When NiPtO4 in P-3m1 (-2% uniaxial deformation along [0001]) is calculated with hybrid DFT (HSE06), the calculated smallest direct gap is 1.580 eV and the hole mass (harmonic mean over directions) is 2.060 m_e.
We ran DFT-PBEsol on RhSnTe in P21/c (+3% (010) biaxial strain) and found that its calculated smallest direct gap is 0.400 eV.